At the DFT-r2SCAN level, Ba3AsCl3 (Pm-3m) shows an enthalpy of formation of -2.4 eV atom⁻¹.

At the DFT-r2SCAN level, thallium(I) arsenate (P63) shows an ω_max(Γ) of the simulation cell of 797.5 cm⁻¹.

According to DFT-PBEsol, Al2Pt (I4/mcm) has a (ρλ)_c of 12.29 10⁻¹⁶ Ω m².

At the DFT (LDA) level, D019 Ti3In (remark: doubtful: it includes the strain energy of another functional's geometry) shows an enthalpy of formation of -0.2 eV atom⁻¹.